DFT results

K2InTiCl6 (space group R-3)
functional: HSE06
volume per atom: 30.7 Å³ per atom